First-principles data

[ωB97X-D3(BJ)] product complex of the gas-phase reaction Si(CH3)3(NHSi(CH3)3) + HOSiH2OSiH2OH → Si(CH3)3(OSiH2OSiH2OH) + Si(CH3)3(NH2), singlet; second reactant: a molecular model of a pair of neighbouring silanols; surface modeled: silica: scissile Si–N bond distance = 4.20 Å, MBO of the Si–N bond that breaks in the reaction = 0.00, scissile H–O bond distance = 2.20 Å, MBO of the H–O bond that breaks in the reaction = 0.03, Si–O separation for the bond created by the reaction = 1.66 Å, Si-O Mayer bond order (bond formed by the reaction) = 1.02
[hybrid DFT (HSE06)] fluorine-on-oxygen substitutional defect in InGaZnO4 (amorphous), at an O site originally bonded to Ga at 1.86 Å, Zn at 1.97 Å, In at 2.21 Å (remark: a learned potential made the glass; not checked against measurements; one site in one model): O vacancy filling energy relative to ½F2 (q = 0 empty, q = +1 filled, EF at the CBM, negative if exothermic) = -4.53 eV, O vacancy filling energy relative to ½F2 (q = +2 empty, q = +1 filled, EF at the CBM, negative if exothermic) = -4.70 eV
[r²SCAN+rVV10//PBE0-D3(BJ)] gas-phase reaction SiH3OCH(CH2N(CH3)2)(CH3) → SiHOCH(CH2N(CH3)2)(CH3) + H2 (remark: the same calculation in ωB97M-V missed its lab check on main-group barriers): ΔH‡_298 (single step) = 235.6 kJ mol⁻¹
[DD-r²SCAN] bixbyite indium oxide (No. 206), N dopant on an O site complexed with an Al dopant on an In site, in its lowest form at each charge (remark: not checked against measurements): Ω_rel for q = +2 with EF at the valence-band maximum = -1.9 Å^3, charge-state +2 relaxation volume, Fermi level pinned to the conduction band edge = 9.5 Å^3